Calculated properties

r2SCAN predicts that sodium ozonide (Imm2, #44) has a D_calc of 2.26 g/cc, a signed distance to the hull of all other phases (positive above) of 32 meV atom⁻¹ and an atomization energy per atom of 3.02 eV per atom.

r2SCAN gives Ir2SbAsTe2 (P2_1, #4) a D_calc of 10.94 g/cc, a signed distance to the hull of all other phases (positive above) of 30 meV atom⁻¹ and an atomization energy per atom of 4.50 eV per atom.